Crystal & Space group & Case & Theory & Result \\
\hline
Pt$_2$AuZn$_4$(110) surface & Cmmm, orthorhombic & terminated by Zn over Zn and Pt and, on the other side, terminated by Zn over Pt & r2SCAN & avg. surface energy γ$_s$ 1.27 J/m^2; mean direction-averaged surface stress (tensile positive) 1.8 N/m \\
SrAlGe(10-10) surface & P-6m2, hexagonal & terminated by Al over Ge and, on the other side, terminated by Sr over Ge & r2SCAN & avg. surface energy γ$_s$ 0.87 J/m^2; mean direction-averaged surface stress (tensile positive) 1.3 N/m \\
Hf$_2$Nb$_2$C$_3$(100) surface & C2/m, monoclinic & terminated by Hf over Nb and, on the other side, terminated by C over Hf & r2SCAN & avg. surface energy γ$_s$ 3.28 J/m^2; mean direction-averaged surface stress (tensile positive) -0.3 N/m \\
Pd5AlGe & P4/mmm & (100) surface, ending in Pd3Ge over Pd2Al and, on the other side, ending in Pd2Al over Pd3Ge & r2SCAN & avg. surface energy γ$_s$ 1.51 J/m^2; mean direction-averaged surface stress (tensile positive) 1.4 N/m \\
Mg$_2$CdSe$_3$(101) surface & Cc, monoclinic & terminated by Mg$_2$CdSe$_3$ over Mg$_2$CdSe$_3$ & r²SCAN+rVV10 & avg. surface energy γ$_s$ 0.58 J/m^2; mean direction-averaged surface stress (tensile positive) 0.2 N/m \\
huntite-type neodymium iron borate(11-23) surface & - & terminated by O over 2 O, O and Nd and, on the other side, terminated by O over 2 O and B & r²SCAN+U & avg. surface energy γ$_s$ 1.05 J/m^2; energy of occupied surface states above the valence band maximum 0.65 eV; energy separation of unfilled surface states below the conduction-band bottom 0.57 eV; mean direction-averaged surface stress (tensile positive) 1.2 N/m \\
Ni$_3$Ge(101) surface & I4/mmm, tetragonal & terminated by Ge over Ni and, on the other side, terminated by Ni over Ni and Ni & r2SCAN & avg. surface energy γ$_s$ 2.21 J/m^2; mean direction-averaged surface stress (tensile positive) 1.8 N/m \\
AgInCr$_4$Se$_8$(100) surface & F-43m, cubic & terminated by a half-occupied layer of Ag over 2 Se & r2SCAN & avg. surface energy γ$_s$ 0.50 J/m^2; energy of occupied surface states above the valence band maximum 0.24 eV; mean direction-averaged surface stress (tensile positive) 0.4 N/m \\
Ca$_6$HfO$_8$(210) surface & Fm-3m, cubic & terminated by O over Ca$_4$O$_2$ and, on the other side, terminated by O over Ca$_2$HfO$_2$ & r2SCAN & avg. surface energy γ$_s$ 1.32 J/m^2; energy of occupied surface states above the valence band maximum 0.79 eV; energy separation of unfilled surface states below the conduction-band bottom 0.87 eV; mean direction-averaged surface stress (tensile positive) 0.3 N/m \\
Hf$_2$Zr$_2$C$_3$(100) surface & C2/m, monoclinic & terminated by Zr over Hf and, on the other side, terminated by C over Zr & r2SCAN & avg. surface energy γ$_s$ 3.07 J/m^2; mean direction-averaged surface stress (tensile positive) -0.5 N/m \\
Hf$_3$Zn$_3$N(110) surface & Fd-3m, cubic & terminated by Zn over Zn (out of ZnN), 2 Hf and Hf$_2$Zn$_3$N and, on the other side, terminated by Zn over N (out of ZnN), 2 Hf and Hf$_2$Zn$_3$N & r2SCAN & avg. surface energy γ$_s$ 2.10 J/m^2; mean direction-averaged surface stress (tensile positive) 0.6 N/m \\
HfNb$_2$C$_3$(10-11) surface & P-3m1, trigonal & terminated by Hf over C and, on the other side, terminated by C over Nb, C and Nb & r2SCAN & avg. surface energy γ$_s$ 2.65 J/m^2; mean direction-averaged surface stress (tensile positive) 1.3 N/m \\